Simulation summary

| Compound | System | Method | Remark | Magnetic moment within the Br's atomic spheres (at 116.64 fs) [μB] | Magnetic moment within the Br's atomic spheres (at 140.64 fs) [μB] |
|---|---|---|---|---|---|
| a-HfO2 with each replaced O exchanged for 2 Br, 0.8 per nm², starting from the bare surface | recoil ejection of Br from the surface, single trajectory, Br bonded to 2 Hf atoms of the slab and 0.40 Å lower than the highest atom, given 6.696 eV of kinetic energy along the outward normal, 1.19 nm² supercell, T = 0 K | r2SCAN molecular dynamics | the fragment may still share charge with the slab where its flight was stopped; a learned potential made the glass | 0.00 | 0.18 |